Computed values

Q: What does PBEsol give for BaSrTiSnO6 (F-43m, #216)?
A: The E_form is -2.77 eV per atom.

Task: estimate the GLLB-SC result for berthierite (FeSb2S4) (at 4 GPa).
Answer: calculated minimum direct energy gap 1.255 eV